Computed values

With DFT-PBEsol, we obtain for TaMoSi (Ima2) a lowest optical-branch frequency at the BZ center (negative for an imaginary mode) of 123.0 cm^-1.
With MACE-MPA-0 (machine-learned potential), we obtain for monoclinic Fe2 Ir1 (#12) a lowest optical-branch frequency at the BZ center (negative for an imaginary mode) of 69.41 cm^-1.
With PET-OMat-S (machine-learned potential), we obtain for tetragonal Al1 Mn2 Si1 (#123) a lowest optical-branch frequency at the BZ center (negative for an imaginary mode) of 188.5 cm^-1.
Calculations on tetragonal Fe1 Zr3 (#123) with PET-OMat-S (machine-learned potential) yield a lowest optical-branch frequency at the BZ center (negative for an imaginary mode) of 82.32 cm^-1.
With PET-OMat-S (machine-learned potential), we obtain for tetragonal Bi1 Ga1 Sn1 (#107) a lowest optical-branch frequency at the BZ center (negative for an imaginary mode) of 30.19 cm^-1.
Calculations on monoclinic Ba1 Ga1 Sb3 Sn1 (#11) with PET-OMAD-S (machine-learned potential) (remark: doubtful: it relaxed to a cell whose proportions differ from the given one's by over 8%) yield a lowest optical-branch frequency at the BZ center (negative for an imaginary mode) of 31.03 cm^-1.
With PET-OMat-S (machine-learned potential), we obtain for SrCo2GeP (I4mm) a lowest optical-branch frequency at the BZ center (negative for an imaginary mode) of 117.4 cm^-1.
Calculations on monoclinic Al2 Cu1 Ti3 (#10) with DFT-PBEsol yield a lowest optical-branch frequency at the BZ center (negative for an imaginary mode) of 105.0 cm^-1.